DFT results

monolayer α-In2Se3 (tetrahedral side up) sliding over monolayer α-In2Se3 (tetrahedral side down) from the AbBcA BaCcB to the AbBcA CbAaC configuration, +1% equibiaxial strain, bottom-up stacking notation, uppercase anions by r2SCAN+rVV10 (remark: not checked against measurements) -> 2D elastic constant C11 of one layer 72.0 N/m, 2D elastic constant C12 of one layer 27.3 N/m